Simulation summary

DFT-LDA predicts that Bi2RuFeO6 in C2/m (at 3 GPa) has a net moment of 0.43 μB per atom.
PBEsol+D3(BJ) gives trigonal InAl2BP4 in P3m1 a lowest optical phonon at the zone centre (negative if imaginary) of 46.02 cm⁻¹.
PET-OMat-S (machine-learned potential) gives orthorhombic TiVCo2Si2 in Pmc21 (uniaxially strained by -1.2% along [001]) a volume of 12.5 Å³ per atom.
r2SCAN meta-GGA predicts that cubic ordered NaBr0.75Cl0.25 in Pm-3m has a lattice constant a of 5.853 Å, a density of 3.040 g/cm³, a mean distance to the nearest neighbour of 2.927 Å, a shortest distance from Cl to its first shell of neighbours of 2.927 Å and a longest distance from Cl to its first shell of neighbours of 2.927 Å.
DFT (PBEsol) predicts that orthorhombic ordered W0.5Mo0.5O3 in Cmm2 (remark: doubtful) has a hole mass (harmonic mean over directions) of 1.674 m_e.
DFT (PBEsol) predicts that monoclinic Ga5AlP4As2 in Cm ((100) plane strained biaxially by -3%) has an energy relative to the unstrained cell of 16.70 meV/atom and a mean in-plane stress, positive in tension of -4.319 GPa.
DFT (PBEsol) gives a two-dimensional (2D) nanosheet of AlInSeTe2 a density of states within about 0.2 eV of the Fermi level of 0.289 states/eV per atom.
MACE-MPA-0 (machine-learned potential) predicts that cubic Pb2LaNbO6 in Fm-3m has a volume of 16.3 Å³ per atom.
AM05 predicts that orthorhombic TiZr2MoB8 in Pmmm (remark: doubtful: it includes the strain energy of another functional's geometry) has an energy of formation of -0.96 eV per atom.
DFT (PBE) gives Nb2AsP in Cm (+2% uniaxial strain along [100], other dimensions held) an energy relative to the unstrained cell of 4.876 meV/atom and a uniaxial stress, positive in tension of 4.807 GPa.
PET-OMat-S+D3(BJ) (machine-learned potential) predicts that SnGeSiN4 in Pm has a lowest optical phonon at the zone centre (negative if imaginary) of 75.76 cm⁻¹.
DFT (PBE) gives rhombohedral Zr7NbC4 in R3m a volume of 16.9 Å³ per atom.